DFT results

At the DFT (PBE) level, FeP [Pnma, #62] (constrained to the FeAs lattice) shows an average distance from each atom to its closest neighbor of 2.314 Å and a ⟨d⟩ from the P site to its 6 NNs of 2.416 Å.
According to DFT (PBE), a 2D sheet of ordered As2S1.5Se1.5 has an average distance from each atom to its closest neighbor of 2.432 Å, a vertical distance between the top and bottom atoms of 5.733 Å, a unit cell dimension a of 3.690 Å, a unit-cell edge length b of 9.483 Å and an average distance from the As site to the atoms in its nearest-neighbour shell of 2.498 Å.
At the DFT (PBEsol) level, Lu3La3Ga2O10 [Fmm2, #42] (constrained to the Eu3La3Ga2O10 lattice) shows an average distance from each atom to its closest neighbor of 2.131 Å and a ⟨d⟩ from the Lu site to its 8 NNs of 2.404 Å.
According to DFT (PBE), ZnS [P3m1, #156] (+2.4% (0001) biaxial strain, out-of-plane dimension fixed) has an average distance from each atom to its closest neighbor of 2.380 Å, a shortest S–X distance (X in the first shell) of 2.378 Å and a distance from sulfur to the furthest atom in its first coordination sphere of 2.403 Å.
At the DFT (PBEsol) level, a 2D sheet of WNbTe4 shows an average distance from each atom to its closest neighbor of 2.728 Å, a vertical distance between the top and bottom atoms of 3.833 Å, a unit cell dimension a of 3.536 Å, a unit-cell edge length b of 6.128 Å and a ⟨d⟩ from the Nb site to its 6 NNs of 2.778 Å.
According to DFT (PBEsol), NiO [Fm-3m, #225] (constrained to the MnO lattice) has an average distance from each atom to its closest neighbor of 2.171 Å and a ⟨d⟩ from the Ni site to its 6 NNs of 2.171 Å.
At the DFT (PBE) level, ordered In0.25Sc0.25Al0.5N [P3m1, #156] (constrained to the InGaAl2N4 lattice) shows an average distance from each atom to its closest neighbor of 1.941 Å and a ⟨d⟩ from the Sc site to its 4 NNs of 2.038 Å.
At the DFT (PBE) level, zinc-blende FeN (+1.5% (001) biaxial strain, out-of-plane dimension fixed) shows an average distance from each atom to its closest neighbor of 1.852 Å, a shortest Fe–X distance (X in the first shell) of 1.852 Å and a distance from iron to the furthest atom in its first coordination sphere of 1.852 Å.
At the DFT (PBEsol) level, HfSi2N4 [P21/m, #11] (constrained to the GeSi2N4 lattice) shows an average distance from each atom to its closest neighbor of 1.746 Å and a ⟨d⟩ from the Hf site to its 4 NNs of 1.989 Å.
At the DFT (PBEsol) level, BaAl2TiO6 [P4/mmm, #123] (constrained to the BaAl2HfO6 lattice) shows an average distance from each atom to its closest neighbor of 1.985 Å and a ⟨d⟩ from the Ti site to its 12 NNs of 2.497 Å.
According to DFT (PBEsol), HfTi3O8 [Cmmm] (+1.5% uniaxial strain along [010], other dimensions held) has an average distance from each atom to its closest neighbor of 1.963 Å, a shortest Ti–X distance (X in the first shell) of 1.934 Å and a distance from titanium to the furthest atom in its first coordination sphere of 2.050 Å.
At the DFT (PBE) level, Bi2AlFeO6 [Cm] (on the lattice of Bi2RuFeO6) shows an average distance from each atom to its closest neighbor of 1.957 Å and a ⟨d⟩ from the Al site to its 6 NNs of 2.002 Å.
According to r2SCAN meta-GGA, Ta2NbVO10 [Pm, #6] (+2% (100) biaxial strain, out-of-plane dimension fixed) has an average distance from each atom to its closest neighbor of 1.852 Å, a shortest V–X distance (X in the first shell) of 1.604 Å and a distance from vanadium to the furthest atom in its first coordination sphere of 2.094 Å.
According to DFT (PBEsol), GaAl2N3 [Immm, #71] (uniaxial strain ∥ [100]: +1.6%, transverse dimensions constant) has an average distance from each atom to its closest neighbor of 2.041 Å, a shortest N–X distance (X in the first shell) of 2.035 Å and a distance from nitrogen to the furthest atom in its first coordination sphere of 2.106 Å.
According to r2SCAN meta-GGA, corundum-type In2O3 [R-3c, #167] (+3% [1-100]/[0001] shear strain) has an average distance from each atom to its closest neighbor of 2.123 Å, a shortest In–X distance (X in the first shell) of 2.119 Å and a distance from indium to the furthest atom in its first coordination sphere of 2.287 Å.
At the DFT (PBE) level, Ta2VN3 [P-6, #174] (constrained to the Ta2NbN3 lattice) shows an average distance from each atom to its closest neighbor of 2.093 Å and a ⟨d⟩ from the V site to its 6 NNs of 2.166 Å.
At the DFT (PBEsol) level, a 2D sheet of GaSe shows an average distance from each atom to its closest neighbor of 2.454 Å, a vertical distance between the top and bottom atoms of 4.789 Å, a unit cell dimension a of 3.765 Å and a ⟨d⟩ from the Se site to its 3 NNs of 2.472 Å.
At the DFT (PBEsol) level, ordered PbZr0.5Ti0.5O3 [I4/m, #87] (+1.6% (001) biaxial strain, out-of-plane dimension fixed) shows an average distance from each atom to its closest neighbor of 2.130 Å, a shortest Zr–X distance (X in the first shell) of 2.093 Å and a distance from zirconium to the furthest atom in its first coordination sphere of 2.113 Å.
At the DFT (PBEsol) level, a 2D sheet of ordered W0.5Mo0.5S2 (uniaxial Δa/a0 = +2% at fixed transverse dimensions, with a the shortest lattice vector) shows an average distance from each atom to its closest neighbor of 2.393 Å, a vertical distance between the top and bottom atoms of 3.104 Å, a shortest Mo–X distance (X in the first shell) of 2.396 Å and a distance from molybdenum to the furthest atom in its first coordination sphere of 2.405 Å.
According to DFT (PBEsol), NaInRe2O8 [I-4, #82] (constrained to the NaAuRe2O8 lattice) has an average distance from each atom to its closest neighbor of 1.868 Å and a ⟨d⟩ from the In site to its 8 NNs of 2.574 Å.
According to DFT (PBE), thiospinel CoNi2S4 [Fd-3m] (+2% biaxial strain in the (100) plane, other dimensions held) has an average distance from each atom to its closest neighbor of 2.211 Å, a shortest Co–X distance (X in the first shell) of 2.167 Å and a distance from cobalt to the furthest atom in its first coordination sphere of 2.173 Å.
According to DFT (PBEsol), Sc2O3 [R-3c, #167] (constrained to the In2O3 lattice) has an average distance from each atom to its closest neighbor of 2.140 Å and a ⟨d⟩ from the Sc site to its 6 NNs of 2.193 Å.
At the DFT (PBE) level, a sheet of Sb2Te3 (+3% biaxial strain in its plane) shows an average distance from each atom to its closest neighbor of 3.078 Å, a vertical distance between the top and bottom atoms of 7.190 Å, a shortest Sb–X distance (X in the first shell) of 3.044 Å and a distance from antimony to the furthest atom in its first coordination sphere of 3.213 Å.
According to DFT (PBEsol), CaZnO2 [P-4m2, #115] (+1.5% (001) biaxial strain, out-of-plane dimension fixed) has an average distance from each atom to its closest neighbor of 2.087 Å, a shortest O–X distance (X in the first shell) of 2.025 Å and a distance from oxygen to the furthest atom in its first coordination sphere of 2.270 Å.
At the DFT (PBE) level, a 2D sheet of VSeTe (under an in-plane biaxial strain of +1%) shows an average distance from each atom to its closest neighbor of 2.582 Å, a vertical distance between the top and bottom atoms of 3.506 Å, a shortest V–X distance (X in the first shell) of 2.510 Å and a distance from vanadium to the furthest atom in its first coordination sphere of 2.729 Å.
According to DFT (PBE), A15 V3Ga [Pm-3n, #223] (uniaxial strain ∥ [001]: +2.25%, transverse dimensions constant) has an average distance from each atom to its closest neighbor of 2.453 Å, a shortest V–X distance (X in the first shell) of 2.338 Å and a distance from vanadium to the furthest atom in its first coordination sphere of 2.998 Å.
At the DFT (PBEsol) level, a 2D sheet of WTe2 (under an in-plane biaxial strain of +2%) shows an average distance from each atom to its closest neighbor of 2.725 Å, a vertical distance between the top and bottom atoms of 3.571 Å, a shortest Te–X distance (X in the first shell) of 2.725 Å and a distance from tellurium to the furthest atom in its first coordination sphere of 2.725 Å.
According to DFT (PBEsol), KLaSn2Se6 [P4/mmm, #123] (constrained to the KLaSn2S6 lattice) has an average distance from each atom to its closest neighbor of 2.681 Å and a ⟨d⟩ from the Se site to its 2 NNs of 2.559 Å.
According to DFT (PBEsol), MnFe2Pt4Ni5 [P4mm, #99] (uniaxial strain ∥ [001]: +3%, transverse dimensions constant) has an average distance from each atom to its closest neighbor of 2.573 Å, a shortest Pt–X distance (X in the first shell) of 2.645 Å and a distance from platinum to the furthest atom in its first coordination sphere of 2.698 Å.
According to DFT (PBE), HgMnSi [F-43m, #216] (constrained to the AuMnSi lattice) has an average distance from each atom to its closest neighbor of 2.597 Å and a ⟨d⟩ from the Hg site to its 8 NNs of 2.597 Å.
According to DFT (PBEsol), a sheet of Fe2SSe (+3% uniaxial strain along a shortest lattice vector, other dimensions held) has an average distance from each atom to its closest neighbor of 2.172 Å, a vertical distance between the top and bottom atoms of 2.737 Å, a shortest Fe–X distance (X in the first shell) of 2.132 Å and a distance from iron to the furthest atom in its first coordination sphere of 2.613 Å.
According to DFT-LDA, ScTaO4 [P-4m2, #115] (constrained to the AlTaO4 lattice) (remark: doubtful) has an average distance from each atom to its closest neighbor of 1.983 Å.